Simulation summary

amorphous In-Zn-O with In:Zn = 1:1, O atom (neighbours Zn at 1.94 Å (which has 5 O), In at 2.09 Å (5 O), In at 2.19 Å (6 O), In at 2.19 Å (6 O)), pristine, quenched model 3, 1 eV broadening, energies calibrated against the measured ZnO peak / r2SCAN with half a core hole (remark: such values missed their lab check; a learned potential made the glass) / oxygen K-edge XAS onset (0.25 Mb cross-section threshold): 532.17 eV / O K-edge XAS intensity-weighted average energy (IWAE, 528–548 eV): 538.44 eV / O K-edge XAS peak position (1st of 3 peaks): 534.6 eV / energy of the 2nd of 3 maxima in the oxygen K-edge X-ray absorption spectrum: 537.2 eV / E_peak (O K-edge absorption, peak 3 of 3): 546.5 eV
diffusion of the pair of substitutional Cu and a vacancy on Ta sites along the (10-12) twin boundary in WC-type TaN / DFT (PBEsol) (remark: not checked against measurements; the defect probably lies lower away from the boundary; not relaxed in its magnetic state) / ΔE_seg (reference: same defect in bulk TaN, negative = segregation favored): -1.08 eV
amorphous In-Zn oxide (In:Zn = 2:1), In atom (bonded to 6 O; 3.42 Å from the defect) at an O vacancy (charge +2; the missing O was bonded to 3 In and 1 Zn; nearest metals In at 2.3 Å, In at 2.5 Å, In at 2.6 Å, In at 2.8 Å and Zn at 2.9 Å) / r2SCAN meta-GGA (remark: such values missed their lab check, which had only other elements; a learned potential made the glass; includes a lasting rearrangement of the glass) / C_Q(¹¹⁵In): 215 MHz / asymmetry η_Q of the quadrupole coupling tensor: 0.73
pristine (110) face of RuAl, ordered monolayer of the thiol C18H38S (R-SH → RS* + ½ H2, R = octadecyl), 3.19 molecules per square nanometre, with 2 in the computational cell / rev-vdW-DF2 (remark: this kind of calculation missed its lab check; r2SCAN+rVV10's magnetism here may be an artefact) / SAM thickness (uncoated surface's top atom to molecules' top atom, H atoms excluded): 15.2 Å